Simulation summary

r2SCAN+rVV10 gives one NO molecule in borophosphosilicate glass with three B and two P to 14 Si (modelled as Si28B6P4O75) (at one cell's bottleneck, in a ring of 5 Si, 1 B, 1 P and 7 O atoms, centred 1.95 Å from the nearest atom of the undisturbed glass, closest contact N to O 2.36 Å, at the transition state) (remark: the glass is a bond-switching model; the search can miss sites where the gas takes an electron or reacts) a highest harmonic vibrational wavenumber of the guest in the rigid glass of 1940 cm⁻¹, a 2nd highest guest harmonic frequency in the frozen-host approximation of 270 cm⁻¹, a 3rd highest harmonic normal-mode frequency of the gas species with the glass network fixed of 240 cm⁻¹, a harmonic wavenumber ν̃ of the 4th highest guest mode in a rigid glass matrix of 200 cm⁻¹ and a harmonic wavenumber ν̃ of the 5th highest guest mode in a rigid glass matrix of 80 cm⁻¹.
r2SCAN+rVV10 predicts that one NO molecule in amorphous SiO2 (at one cell's lowest site, centred 3.14 Å from the nearest atom of the undisturbed glass, closest contact N to O 2.99 Å, at rest) (remark: a learned potential made the glass; the search can miss sites where the gas takes an electron or reacts) has a highest harmonic vibrational wavenumber of the guest in the rigid glass of 1980 cm⁻¹, a 2nd highest guest harmonic frequency in the frozen-host approximation of 110 cm⁻¹, a 3rd highest harmonic normal-mode frequency of the gas species with the glass network fixed of 90 cm⁻¹, a harmonic wavenumber ν̃ of the 4th highest guest mode in a rigid glass matrix of 60 cm⁻¹, a harmonic wavenumber ν̃ of the 5th highest guest mode in a rigid glass matrix of 50 cm⁻¹ and a harmonic wavenumber ν̃ of the 6th highest guest mode in a rigid glass matrix of 30 cm⁻¹.
r2SCAN+rVV10 gives one NH3 molecule in amorphous SiOCN with 11 at.% H (Si40O40N18C10H14 model) (at the saddle point, passing through a ring of 10 Si, 4 C and 6 O at one cell's bottleneck, centered 1.13 Å from the nearest atom of the glass before gas insertion, closest approach H to H 1.95 Å) (remark: the glass is a bond-switching model) a highest harmonic vibrational wavenumber of the guest in the rigid glass of 3590 cm⁻¹, a 2nd highest guest harmonic frequency in the frozen-host approximation of 3570 cm⁻¹, a 3rd highest harmonic normal-mode frequency of the gas species with the glass network fixed of 3450 cm⁻¹, a harmonic wavenumber ν̃ of the 4th highest guest mode in a rigid glass matrix of 1640 cm⁻¹, a harmonic wavenumber ν̃ of the 5th highest guest mode in a rigid glass matrix of 1630 cm⁻¹ and a harmonic wavenumber ν̃ of the 6th highest guest mode in a rigid glass matrix of 1110 cm⁻¹.
r2SCAN+rVV10 gives one H2O molecule in organosilicate glass (SiCOH) with two methyl groups to three Si (modelled as Si27C18O45H54) (at one cell's lowest site, centred 2.75 Å from the nearest atom of the undisturbed glass, closest contact H to O 2.10 Å, at rest) (remark: the glass is a bond-switching model) a harmonic wavenumber ν̃ of the 7th highest guest mode in a rigid glass matrix of 100 cm⁻¹, a harmonic wavenumber ν̃ of the 8th highest guest mode in a rigid glass matrix of 90 cm⁻¹ and a harmonic wavenumber ν̃ of the 9th highest guest mode in a rigid glass matrix of 50 cm⁻¹.